When randomly located carbon interstitial defects (C_i) in NiAl (Pm3̄m) (2.8 per 100 host sites, initial site from a DFT search) is calculated with LDA on PBEsol geometries (remark: the interstitials may not be on their most stable site; many interstitials left their starting site), the change in energy per interstitial (if begun instead on the site that a learned potential chose) is 0.00 eV.
When β-Ga2O3 (C2/m) with P on 4.17% of the Ga sites (1.6×10²¹ cm⁻³) (periodic array of neutral dopants, site beside 4 O, at the undoped r2SCAN lattice, site symmetry m, no spin-orbit coupling) is calculated with LAK on r²SCAN geometries (remark: not checked against measurements; another form is close in energy, and other methods may prefer it), the shift of the valence band edge on doping (aligned at the host's cores) is 0.008 eV, the spectral weight kept by the valence band edge is 80 % and the share of the valence band edge on P is 0.1 %.
When the Si₂H₆* → SiH₃SiH₂* + H* step on Si-terminated CoSi₂(111) at a CO precoverage of 3.6 nm⁻² (A = 1.12 nm²) is calculated with r²SCAN+rVV10//rev-vdW-DF2 (remark: the same calculation in rev-vdW-DF2 missed its lab check on clean surfaces' barriers; an adsorbed state may be short-lived), the reverse activation barrier from the separately adsorbed products is 1.20 eV.
When a substitutional Ge impurity at the La site (GeLa) in hexagonal La₂O₃ (total spin moment of 1 μB in the 0 charge state and 0 μB in the -1 charge state, with a metastable structure in the 0 charge state) is calculated with DFT (r2SCAN) (remark: one charge is never the lowest (negative U)), the mass-weighted displacement ΔQ between the charge states (0/-1) is 2.76 amu^½ Å and the largest displacement of an atom between the charge states (0/-1) is 0.29 Å.
We ran ωB97X-D3(BJ) on Al(N(CH₃)₂)3(g) + Cl(g) → Al(CH₃NCH₂)(N(CH₃)₂)2(g) + HCl(g) and found that its reaction entropy at 298 K and 1 bar is 44.2 J/(mol K) and its zero-point contribution to the reaction enthalpy is -18.7 kJ/mol.
When a single CuInP₂S₆-type layer of CuBiP₂S₆ (homogeneous polarization reversal with the lattice held fixed) is calculated with DFT (r2SCAN) (remark: not checked against measurements), the switching barrier is 213.00 meV per 10-atom cell.
When In-doped wurtzite ZnO with In on 8.33% of cation sites and charge-compensating vacancies on 4.17% of cation sites (relaxed lattice parameters and positions (zero stress), one Zn₄₂In₄O₄₈ SQS, no configurational averaging) is calculated with DFT (LDA) (remark: the same calculation in r2SCAN+rVV10 missed its lab check), the optical permittivity perpendicular to c is 5.22 and the optical permittivity along c is 5.20.
We ran DFT (r2SCAN) on a Ga atom (bonded to 4 O; 3.85 Å from the defect) at interstitial H (charge -1; as H on metal; nearest metals In at 1.9 Å, In at 2.1 Å, Zn at 2.7 Å, Zn at 2.9 Å and In at 3.1 Å) in amorphous phase of In-Ga-Zn-O with 5:1:6 cation stoichiometry (remark: not checked against measurements; a learned potential made the glass; usually not the lowest form at this charge; without the cell's charged background, about 0.2 eV higher per unit of positive charge; with the core hole its sign may differ) and found that its initial-state Ga 1s binding-energy shift (relative to its element's mean in the defect-free film) is -0.10 eV and its initial-state Ga 1s binding-energy shift (relative to the same atom without the defect) is 0.04 eV.
We ran DFT (r2SCAN) on an In atom (with a share of the trapped electrons; neighbours O at 2.06, 2.15 and 2.15 Å; nearest metal Ga at 2.57 Å; 1.32 Å from the defect) at an O vacancy (charge 0; the missing O was bonded to 1 In and 2 Ga; nearest metals In at 1.3 Å, Ga at 1.6 Å, In at 3.5 Å, Ga at 3.5 Å and Ga at 3.5 Å) in non-crystalline In-Ga oxide of metal composition In:Ga = 1:1 (remark: such values missed their lab check, which had only other elements; a learned potential made the glass; includes a lasting rearrangement of the glass) and found that its quadrupole coupling C_Q of ¹¹⁵In is -314 MHz and its field-gradient asymmetry η is 0.80.
We ran r²SCAN+rVV10 on the reaction O-H* + Si3H8 → O-SiH2(SiH3)* + SiH4 (first ligand exchange) on hydroxylated m-HfO₂(1̄11) with 2.3 terminal and 2.3 bridging OH per nm² (simulation cell of area 1.31 nm²) and found that its zero-point correction to the activation barrier (from the adsorbed state) is -0.05 eV, its zero-point correction to the transition-state energy (relative to the separated reactants) is 0.02 eV, its zero-point correction to the adsorption energy before reaction is 0.06 eV and its zero-point correction to the reaction energy (from the separated reactants to the separated products) is -0.03 eV.
We ran DFT (r2SCAN) on a Zn atom (bonded to 4 O at 1.97 to 2.02 Å) in amorphous phase of In-Ga-Zn-O with 4:1:1 cation stoichiometry (defect-free quenched configuration #5) (remark: such values missed their lab check; a learned potential made the glass) and found that its quadrupole coupling C_Q of ⁶⁷Zn is 8.7 MHz and its field-gradient asymmetry η is 0.64.
We ran r²SCAN with a full core hole on an O atom (of a hydroxyl; neighbours Zn at 2.12 Å (which has 4 O), Zn at 2.13 Å (4 O), In at 2.21 Å (6 O); H at 0.996 Å; 1.0 Å from the defect) at interstitial H (charge +1; as a hydroxyl; nearest metals Zn at 2.5 Å, In at 2.6 Å, Zn at 2.6 Å, In at 2.8 Å and In at 3.0 Å) in InGaZnO₄ in a low-density amorphous state at 4.75 g/cm³ (broadening of 1 eV, energy axis shifted so the ZnO peak matches experiment) (remark: not checked against measurements; a learned potential made the glass) and found that its peak cross-section of the O K-edge absorption (1st of 3 peaks) is 0.58 Mb, its peak cross-section of the O K-edge absorption (2nd of 3 peaks) is 1.42 Mb and its peak cross-section of the O K-edge absorption (3rd of 3 peaks) is 0.79 Mb.
We ran DD-PBE0 on r²SCAN geometries on one Ag interstitial in hydrogenated amorphous silicon carbide, a-SiC:H, at 42% H (in charge state 0, mean value across supercells) (remark: not checked against measurements; the glass is a bond-switching model; charge or spin leaves the guest in some cells) and found that its barrier to migrate 10 Å from its lowest site is 1.21 eV.
We ran rev-vdW-DF2 on the Mo(C₆H₆)₂ adsorbate on a tetragonal MoSi₂(112) slab with Si termination and a pre-existing Mo adlayer of 19.4 atoms nm⁻² (A = 1.65 nm²) (remark: the surface itself rearranges; an adsorbed state may be short-lived) and found that its shortest bond from adsorbate Mo to surface Mo is 2.58 Å, its shortest bond from adsorbate C to surface Mo is 2.15 Å, its shortest bond from adsorbate H to surface Mo is 2.09 Å, its longest C-C bond length within the adsorbate is 1.52 Å and its longest Mo-C bond length within the adsorbate is 2.51 Å.
We ran transition-state theory on PBEsol with r²SCAN+rVV10's prefactor on a lone aluminum adatom at a B step on Al(111) whose edge has nickel in every second site (remark: the same calculation in r2SCAN+rVV10 missed its lab check on barriers; a lower route may have been missed; the adatom is metastable, as it's lower once it enters or rearranges the surface; probably depends on the cell's size; the clean slab's structure differs between functionals; the added element's arrangement is assumed; only a scale, as the barrier is under 3 kT) and found that its rate per path of descending the step by a hop (25 °C) is 6.4e+11 s⁻¹, its rate per path of descending the step by a hop (100 °C) is 9.1e+11 s⁻¹, its rate per path of descending the step by a hop (250 °C) is 1.3e+12 s⁻¹ and its rate per path of descending the step by a hop (400 °C) is 1.7e+12 s⁻¹.
We ran DFT (r2SCAN) on the Si–Te complex (SiGa–TeP) in GaP (lowest formation energy configuration for each q) (remark: the pair may not be bound; not checked against measurements) and found that its transition level above valence band (+2/0) is 1.20 eV, its pressure coefficient of the transition level's height above the valence band (+2/0) is -8 meV/GPa and its pressure coefficient of the transition level's depth below the conduction band (+2/0) is -11 meV/GPa.
When an H atom (neighbours Zn at 1.62 Å (which has 3 O), In at 1.89 Å (5 O); nearest O at 2.24 and 2.34 Å) at interstitial H (charge -1; as H on metal; nearest metals Zn at 1.6 Å, In at 1.9 Å, Zn at 2.4 Å, Zn at 2.5 Å and Ga at 2.9 Å) in amorphous In-Ga-Zn oxide (In:Ga:Zn = 2:1:3) is calculated with LAK on r²SCAN geometries (remark: such values missed their lab check, which had only other elements; a learned potential made the glass; usually not the lowest form at this charge), the quadrupole coupling C_Q of ²H is 0.051 MHz and the field-gradient asymmetry η is 0.70.
When an O atom (bonded to 4 Zn; 3.33 Å from the defect) at an O vacancy (charge 0; the missing O was bonded to 4 Zn; nearest metals Zn at 1.3 Å, Zn at 1.7 Å, Zn at 1.8 Å, Zn at 2.9 Å and Zn at 3.5 Å) in non-crystalline Ga-Zn oxide of metal composition Ga:Zn = 1:5 is calculated with DFT (r2SCAN) (remark: such values missed their lab check; a learned potential made the glass), the quadrupole coupling C_Q of ¹⁷O is -1.91 MHz and the field-gradient asymmetry η is 0.67.
When a single O atom inserted into amorphous Pd₈₀Si₂₀ (averaged over supercells, no ZPE correction) is calculated with RPBE on rescaled r²SCAN geometries (remark: not checked against measurements; for H in metallic glasses such barriers are mostly above the measured ones; a learned potential made the glass), the activation energy of permeation (per atom, from triplet O2 gas) is 0.92 eV and the activation energy of diffusion is 1.31 eV.
We ran DD-PBE0 on HSE06 geometries on Mg on B's site next to a vacancy of N in BN (F-43m) (charge +1, spin 1/2, about C3v symmetry, nucleus: N with 4 B at 1.48 to 1.61 Å, 1.48 Å from the atom with the most spin, mean of 3 alike) and found that its isotropic ¹⁴N hyperfine coupling a is 0.22 MHz, its axial ¹⁴N hyperfine coupling b (A∥ = a + 2b) is 1.39 MHz, its quadrupole coupling eQVzz/h of ¹⁴N is -0.50 MHz and its net spin on the atom (in its Voronoi cell) is 0.020 electrons.
When the reaction Sb(CH3)3(g) → Sb(CH3)2* + CH3* (dissociative adsorption) at the two atoms of one dimer (bare Si and bare Si) on otherwise passivated Si(001)-(2×1):H surface (simulation cell of area 2.36 nm²) is calculated with transition-state theory on r²SCAN+rVV10 (remark: this method missed its lab check on barriers), the log10 of the rate constant of crossing the barrier in s⁻¹ (from the adsorbed state, 800 °C) is 5.9 and the log10 of the rate constant of crossing the barrier in s⁻¹ (from the adsorbed state, 1000 °C) is 6.9.
When a single C atom inserted into amorphous Mo₂C (in one cell, at the highest saddle of the easiest endless path, with nearby atoms C 1.41, Mo 2.05, Mo 2.07, Mo 2.08, Mo 2.60 Å away, without zero-point energy) is calculated with DFT (r2SCAN) (remark: not checked against measurements; exchange with the host's own atoms wasn't searched, and may be easier; for H in metallic glasses such barriers are mostly above the measured ones; a learned potential made the glass), the activation energy of permeation (per atom, from diamond) is 2.41 eV and the activation energy of diffusion is 2.49 eV.
When O on P's site next to P on In's site in zinc-blende InP (F-43m) (charge +3, C3v symmetry, local vibrational mode: the 3rd highest of 5 found about its light atoms) is calculated with PBEsol at r²SCAN's lattice (remark: may lie within the host's longitudinal optical band), the harmonic wavenumber (64-site cell, one k-point) is 350 cm-1.
We ran optB88-vdW//rev-vdW-DF2 on CH₃CH₂O(a) → CH₃CHO(a) + H(a) on the Ni(111) facet (remark: the same calculation in rev-vdW-DF2 missed its lab check) and found that its activation barrier from the adsorbed reactant is 0.95 eV.